Q: What does r²SCAN give for a neutral missing oxygen atom in triclinic bismuth zinc vanadium oxide BiZn$_2$VO$_6$ (P$\bar{1}$, no. 2) (site 2i at 0.14 0.66 0.62, O-rich)?
A: The unrelaxed formation energy is 4.51 eV and the change of net moment is 0.0 μB.

Task: estimate the r²SCAN result for a neutral missing aluminum atom in cubic Dy$_3$Ni$_6$Al$_2$ intermetallic (Im$\bar{3}$m, no. 229) (Al-rich).
Answer: unrelaxed formation energy 2.70 eV and change of net moment without 4f moments 0.0 μB

Q: What does r²SCAN give for a neutral missing lithium atom in scheelite-type LiBiF$_4$ (Li-rich)?
A: The unrelaxed formation energy is 6.96 eV.

Task: estimate the r²SCAN result for a neutral missing boron atom in AlB2-type ScB$_2$ (P6/mmm, no. 191) (B-rich).
Answer: unrelaxed formation energy 4.11 eV and change of net moment 0.0 μB

Task: estimate the r²SCAN result for a neutral missing sulfur atom in hexagonal zinc sulfide ZnS (P6$_3$mc, no. 186) (site 2b at 1/3 2/3 0.11, S-rich).
Answer: unrelaxed formation energy 4.60 eV and change of net moment 0.0 μB

Task: estimate the r²SCAN result for a neutral Si vacancy in Y2Rh4GaSi3 (P-4m2) (site 1d at 0 0 0.5, Si-rich).
Answer: unrelaxed formation energy 2.08 eV and change of net moment 0.0 μB

Q: What does r²SCAN give for a neutral missing ruthenium atom in cubic calcium ruthenium oxide Ca$_4$Ru$_6$O$_{19}$ (I23, no. 197) (Ru-rich)?
A: The unrelaxed formation energy is 9.98 eV and the change of net moment is 2 μB.

Task: estimate the r²SCAN result for a neutral missing lanthanum atom in monoclinic La$_2$N$_2$Te (C2/c, no. 15) (La-rich).
Answer: unrelaxed formation energy 6.10 eV and change of net moment 1 μB